{"compound": "Ag2CuSbSe4", "space_group": "I-42m", "method": "MACE-MPA-0 (machine-learned potential)", "enthalpy of formation [eV/atom]": -0.14}